## GaAl3O6 (R3)
r2SCAN results
mass density: 4.67 g/cm³
energy above the lowest-energy combination of other phases: 10 meV atom⁻¹
crystal binding energy relative to isolated atoms: 6.06 eV/atom

## RhBO3 (#167)
r2SCAN results
mass density: 5.96 g/cm³
energy above the lowest-energy combination of other phases: -39 meV atom⁻¹
crystal binding energy relative to isolated atoms: 5.79 eV/atom

## BiSnI (#156), NM calculation
r²SCAN+rVV10 results
mass density: 6.10 g/cm³
crystal binding energy relative to isolated atoms: 2.60 eV/atom
electronic DOS g(EF): 0.01 per eV per atom

## CaNi2Zn3 (#191)
r2SCAN results
mass density: 6.37 g/cm³
energy above the lowest-energy combination of other phases: 19 meV atom⁻¹
crystal binding energy relative to isolated atoms: 2.93 eV/atom
electronic DOS g(EF): 0.46 per eV per atom

## Cu3Au-type TiPt3
PBE results
mass density: 17.09 g/cm³
energy above the lowest-energy combination of other phases: -78 meV atom⁻¹
crystal binding energy relative to isolated atoms: 6.33 eV/atom
electronic DOS g(EF): 0.28 per eV per atom

## CaZrNb2N4 (#166)
PBE results
mass density: 6.55 g/cm³
energy above the lowest-energy combination of other phases: 51 meV atom⁻¹
crystal binding energy relative to isolated atoms: 6.67 eV/atom
electronic DOS g(EF): 0.36 per eV per atom

## scandium diiodide (#164)
r²SCAN+rVV10 results
mass density: 5.00 g/cm³
crystal binding energy relative to isolated atoms: 3.66 eV/atom
electronic DOS g(EF): 0.61 per eV per atom

## NaLa (#164)
BEEF-vdW results
mass density: 3.60 g/cm³
electronic DOS g(EF): 0.90 per eV per atom

## V2BN (#63)
r²SCAN+rVV10 results
mass density: 6.04 g/cm³
energy above the lowest-energy combination of other phases: 45 meV atom⁻¹
crystal binding energy relative to isolated atoms: 6.38 eV/atom
electronic DOS g(EF): 0.46 per eV per atom

## lithium metasilicate (#20)
PBEsol results
mass density: 2.56 g/cm³
observed: Li2SiO3 (Cmc21): density = 2.52 g/cm³

## Mn(OH)2·2H2O (C2/m)
r²SCAN+rVV10 results
mass density: 2.65 g/cm³
crystal binding energy relative to isolated atoms: 3.67 eV/atom

## carbon dioxide phase I
r2SCAN results
mass density: 1.68 g/cm³
energy above the lowest-energy combination of other phases: -216 meV atom⁻¹
crystal binding energy relative to isolated atoms: 5.80 eV/atom
observed: density = 1.56 g/cm³ (cubic, 194 K)

## NaLi4H5 (#87)
r2SCAN results
mass density: 1.00 g/cm³
energy above the lowest-energy combination of other phases: 35 meV atom⁻¹
crystal binding energy relative to isolated atoms: 2.30 eV/atom

## Ba2HfSiO6 (#225)
r2SCAN results
mass density: 7.71 g/cm³
energy above the lowest-energy combination of other phases: 165 meV atom⁻¹
crystal binding energy relative to isolated atoms: 6.50 eV/atom

## Na4MgHgF8 (#2)
r²SCAN+rVV10 results
mass density: 4.14 g/cm³
energy above the lowest-energy combination of other phases: 52 meV atom⁻¹
crystal binding energy relative to isolated atoms: 3.86 eV/atom

## Sr3H2(BH4)2F2 (#12)
r2SCAN results
mass density: 2.95 g/cm³
crystal binding energy relative to isolated atoms: 3.67 eV/atom

## alpha-quartz SiO2 (P3121)
r2SCAN results
mass density: 2.63 g/cm³
crystal binding energy relative to isolated atoms: 6.47 eV/atom
observed: density = 2.65 g/cm³ (β-quartz (low-temperature form, trigonal), 293 K), cohesive energy = 6.3861 eV per atom (α-quartz, 0 K)

## LaZrGe (#139)
r2SCAN results
mass density: 6.44 g/cm³
energy above the lowest-energy combination of other phases: 30 meV atom⁻¹
crystal binding energy relative to isolated atoms: 5.25 eV/atom
electronic DOS g(EF): 0.59 per eV per atom

## yttrium oxysulfate (#15)
r2SCAN results
mass density: 4.79 g/cm³
energy above the lowest-energy combination of other phases: -56 meV atom⁻¹
crystal binding energy relative to isolated atoms: 6.09 eV/atom

## GdBrCl2 (P21/m)
r²SCAN+rVV10 results
mass density: 5.05 g/cm³
energy above the lowest-energy combination of other phases: 5 meV atom⁻¹
crystal binding energy relative to isolated atoms: 4.59 eV/atom

## Dy2ScNbO7 (#74)
r2SCAN results
mass density: 6.93 g/cm³
energy above the lowest-energy combination of other phases: 49 meV atom⁻¹

## zirconium monoarsenide (#225)
r²SCAN+rVV10 results
mass density: 6.84 g/cm³
crystal binding energy relative to isolated atoms: 5.81 eV/atom
electronic DOS g(EF): 0.497 per eV per atom

## ZnInAlSe4 (#82)
r²SCAN+rVV10 results
mass density: 4.87 g/cm³
energy above the lowest-energy combination of other phases: -1 meV atom⁻¹
crystal binding energy relative to isolated atoms: 3.55 eV/atom

## Ga3AlO6 (#33)
r2SCAN results
mass density: 5.59 g/cm³
energy above the lowest-energy combination of other phases: 16 meV atom⁻¹
crystal binding energy relative to isolated atoms: 5.26 eV/atom